## InGaZnO4 in the amorphous state, O atom (bonded to 2 In and 1 Zn; 2.64 Å from the defect) at an O vacancy holding two H (charge 0; as two H on metals; the missing O was bonded to 1 Ga and 3 Zn; nearest metals Zn at 1.7 Å, Zn at 1.9 Å, Zn at 2.5 Å, Ga at 3.1 Å and In at 3.4 Å)
LAK on r2SCAN geometries results
remark: such values missed their lab check; a learned potential made the glass
¹⁷O quadrupole coupling constant (C_Q): 4.70 MHz